Simulation summary

Compound; System; Theory; Remark; out-of-plane electric field in the film (negative when opposite to the polarization) [MV/cm]
Ru/o-ZrO2/Ru stack in short circuit ((001)-oriented Pca2_1 film, (0001)-oriented metal); 8 cation layers thick, hcp Ru strained to match the film, abrupt interfaces, single domain, polarization relative to cubic fluorite; r2SCAN+rVV10; "not checked against measurements; the electrode is strained by up to 5.5%"; 1.1
ferroelectric o-phase (Pca21) Hf0.5Zr0.5O2 (001) layer between two grounded O-terminated IrO2 (100) contacts; 8 cation planes thick, ordered alloy, rutile IrO2 strained to fit the film, abrupt single-domain model, polarization counted from cubic fluorite; LDA on r2SCAN+rVV10 geometries; "not checked against measurements; the film became distorted at an interface"; -9.1
Re/o-HfO2/Re stack in short circuit ((001)-oriented Pca2_1 film, (0001)-oriented metal); 8 cation layers thick, hcp Re strained to match the film, abrupt interfaces, single domain, polarization relative to cubic fluorite; RPBE on r2SCAN+rVV10 geometries; "not checked against measurements; the electrode is strained by up to 5.3%"; 5.7
a shorted capacitor of polar (Pca21) Hf0.5Zr0.5O2 (001) between Ti-ended TiN(111) electrodes; 8 cation planes thick, ordered alloy, rock-salt TiN strained to fit the film, abrupt single-domain model, polarization counted from cubic fluorite, with 1/2 N added for each outermost cation at its top interface, polarized away from the top interface; RPBE on r2SCAN+rVV10 geometries; "not checked against measurements; the film became distorted at an interface"; -3.4
a shorted capacitor of tetragonal (P4mm) PbTiO3 (001) between Pd(001) electrodes; 17 cation planes thick, ending in PbO, fcc Pd strained to fit the film, abrupt single-domain model; PBEsol on r2SCAN+rVV10 geometries; not checked against measurements; -2.1
shorted MIM capacitor with a wurtzite Al0.67Sc0.33N(0001) dielectric and Ir(110) electrodes; 8-cation-layer monodomain film, zigzag-chain ordering of the minority cation, abrupt interfaces, face-centered cubic iridium strained to match; LDA on r2SCAN+rVV10 geometries; not checked against measurements; -3.4
shorted thin-film capacitor of wurtzite-structured Al0.67Sc0.33N(0001) with Ti-terminated TiN(111) as top and bottom electrodes; 8 cation planes thick, ordered alloy with zigzag chains of the rarer cation, rock-salt TiN strained to fit the film, abrupt single-domain model, with 2/3 N added for each outermost cation at its top interface, polarized toward the top interface; PBEsol on r2SCAN+rVV10 geometries; "not checked against measurements; the electrode is strained by up to 5.6%"; 5.8
a shorted capacitor of polar (Pca21) Hf0.5Zr0.5O2 (111) between Cr(111) electrodes; 6 cation planes thick, ordered alloy, bcc Cr strained to fit the film, abrupt single-domain model, polarization counted from cubic fluorite; LDA on r2SCAN+rVV10 geometries; "not checked against measurements; the electrode is strained by up to 6.0%; sensitive to spin"; 2.4
a shorted capacitor of wurtzite AlN (0001) between LaO-ended LaNiO3(001) electrodes; 8 cation planes thick, cubic perovskite LaNiO3 strained to fit the film, abrupt single-domain model; RPBE on r2SCAN+rVV10 geometries; "not checked against measurements; an electrode reconstructed; a band edge is near the Fermi level in r2SCAN+rVV10, so carriers may spill into the film"; -24.2
tetragonal P4mm PbTiO3(001) ferroelectric capacitor with Pt(001) electrodes under short-circuit boundary conditions; 21 cation planes thick, ending in PbO, fcc Pt strained to fit the film, abrupt single-domain model; RPBE on r2SCAN+rVV10 geometries; not checked against measurements; -0.8
Ti/o-HfO2/Ti stack in short circuit ((001)-oriented Pca2_1 film, (0001)-oriented metal); 8 cation layers thick, hcp Ti strained to match the film, abrupt interfaces, single domain, polarization relative to cubic fluorite; LDA on r2SCAN+rVV10 geometries; not checked against measurements; -1.2
a shorted capacitor of polar (Pca21) Hf0.5Zr0.5O2 (111) between Si-ended CoSi2(111) electrodes; 6 cation planes thick, ordered alloy, fluorite-type CoSi2 strained to fit the film, abrupt single-domain model, polarization counted from cubic fluorite; RPBE on r2SCAN+rVV10 geometries; not checked against measurements; 0.2